First-principles data

When YRu2Be2 (space group I4/mmm) (spin polarisation off) is calculated with r2SCAN, the calculated band gap is 0.00 eV.

We ran HSE06 on KIO4 (space group P2/c) and found that its calculated band gap is 3.37 eV.

When Lu2SnS4 (space group Fd-3m) is calculated with HSE06, the calculated band gap is 2.09 eV.

We ran r²SCAN+U on LiNi2AlO4 (space group I4/mmm) and found that its calculated band gap is 3.74 eV.

When Li3NbO4 (space group P-43m) is calculated with HSE06, the calculated band gap is 7.03 eV.

We ran r²SCAN+D4 on PSI2Br (space group Pnma) and found that its calculated band gap is 1.65 eV.

When LaAgO2 (space group Pnma) is calculated with r²SCANh, the calculated band gap is 3.21 eV.

We ran HSE06 on CoMnPN3 (space group Cc) and found that its calculated band gap is 2.95 eV.